Calculated properties

* 4H-silicon carbide, W$_{Si}$, 4H polytype, charge -1, spin 3/2, on the hexagonal site of Si, about C3v symmetry, nucleus: Si with 4 C at 1.85 to 1.90 Å, 3.05 Å from the atom with the most spin, mean of 3 alike: PBEsol on HSE06 geometries (remark: a mean over unlike nuclei or directions) spin-up minus spin-down electron count in the atom's Voronoi cell 0.072 electrons
* zircon-type hafnium silicate, V$_{Si}$, charge +1, spin 3/2, about Cs symmetry, nucleus: Si with 4 O at 1.63 Å, 3.69 Å from the atom with the most spin: HSE06 (remark: this charge is never the stable one; a lower, rearranged state exists; the state is in doubt; the ground state is unsure) spin-up minus spin-down electron count in the atom's Voronoi cell 0.010 electrons, l = 0 projected spin population in the atom's PAW sphere 0.003 electrons, local p-channel spin population (PAW-sphere projection) 0.006 electrons, d-projected spin magnetization within the atom's PAW sphere 0.003 electrons
* bixbyite indium(III) oxide, Cr$_{In}$, charge 0, spin 3/2, on the In site with 6 O at a mean 2.18 Å, about S6 symmetry, nucleus: In with 6 O at 2.13 to 2.24 Å, 3.81 Å from the atom with the most spin, mean of 6 alike: HSE06 spin-up minus spin-down electron count in the atom's Voronoi cell 0.001 electrons, l = 0 projected spin population in the atom's PAW sphere 0.001 electrons, local p-channel spin population (PAW-sphere projection) 0.001 electrons
* diamond cubic silicon, nearest-neighbor In$_{Si}$–B$_{Si}$ pair, charge -1, spin 1/2, about C3v symmetry, nucleus: Si with 4 Si at 2.35 to 2.36 Å, 6.25 Å from the atom with the most spin, mean of 3 alike: HSE06 spin-up minus spin-down electron count in the atom's Voronoi cell 0.019 electrons, l = 0 projected spin population in the atom's PAW sphere 0.001 electrons, local p-channel spin population (PAW-sphere projection) 0.008 electrons, d-projected spin magnetization within the atom's PAW sphere 0.001 electrons
* ordered Hf$_{0.5}$Zr$_{0.5}$O$_2$ in Pc, nearest-neighbor O$_{i}$–O$_{i}$ pair, polar orthorhombic phase, Hf and Zr in alternate (001) planes, charge -1, spin 1/2, about C1 symmetry, nucleus: Hf with 8 O at 2.03 to 2.31 Å, 4.31 Å from the atom with the most spin: DD-PBE0 on HSE06 geometries (remark: this charge is never the stable one) spin-up minus spin-down electron count in the atom's Voronoi cell 0.017 electrons
* zinc-blende SiGe in F-43m, vacancy of Si, an ordered alloy, charge -2, spin 1, about C3v symmetry, nucleus: Ge with 4 Si at 2.40 to 2.42 Å, 4.12 Å from the atom with the most spin, mean of 6 alike: r²SCAN on HSE06 geometries (remark: the ground state is unsure) spin-up minus spin-down electron count in the atom's Voronoi cell 0.031 electrons
* IGZO in P2/m, nearest-neighbor F$_{i}$–F$_{i}$ pair, Ga and Zn ordered in rows, charge -1, spin 1/2, about Cs symmetry, nucleus: In with 6 O at 2.14 to 2.24 Å, 3.12 Å from the atom with the most spin: r²SCAN on HSE06 geometries (remark: this charge is never the stable one) spin-up minus spin-down electron count in the atom's Voronoi cell -0.003 electrons
* diamond-cubic germanium in Fd-3m, N$_{Ge}$, at the measured lattice, charge 0, spin 1/2, about C3v symmetry, nucleus: Ge with 4 Ge at 2.45 to 2.46 Å, 8.26 Å from the atom with the most spin, mean of 6 alike: PBEsol on HSE06 geometries (remark: probably depends on the cell's size; sensitive to the k-mesh) spin-up minus spin-down electron count in the atom's Voronoi cell 0.007 electrons
* disilicon dinitride oxide in Cmc2$_1$, Fe$_{Si}$, charge 0, spin 2, about C1 symmetry, nucleus: Si with 1 O at 1.61 Å and 3 N at 1.72 to 1.73 Å, 3.01 Å from the atom with the most spin: PBEsol on HSE06 geometries spin-up minus spin-down electron count in the atom's Voronoi cell 0.019 electrons
* cubic Y2O3 in Ia-3, vacancy of Y, charge +1, spin 1, on the Y site with 6 O at a mean 2.28 Å, about C1 symmetry, nucleus: Y with 6 O at 2.17 to 2.40 Å, 2.4 Å from the atom with the most spin: HSE06 (remark: the state is in doubt) spin-up minus spin-down electron count in the atom's Voronoi cell -0.004 electrons, l = 0 projected spin population in the atom's PAW sphere -0.001 electrons, local p-channel spin population (PAW-sphere projection) -0.001 electrons, d-projected spin magnetization within the atom's PAW sphere -0.006 electrons, f component of the site's PAW-sphere spin magnetisation 0.001 electrons
* alpha-gallium nitride, Ge$_{N}$, charge +2, spin 3/2, about C3v symmetry, nucleus: Ga with 4 N at 1.92 to 1.96 Å, 5.0 Å from the atom with the most spin, mean of 6 alike: r²SCAN on HSE06 geometries spin-up minus spin-down electron count in the atom's Voronoi cell 0.007 electrons
* baddeleyite-type hafnia, nearest-neighbor V$_{O}$–La$_{Hf}$ pair, charge -2, spin 1/2, on the O site with 3 Hf at a mean 2.08 Å, about C1 symmetry, nucleus: Hf with 6 O at 2.13 to 2.44 Å, with the most spin: PBEsol on HSE06 geometries spin-up minus spin-down electron count in the atom's Voronoi cell 0.303 electrons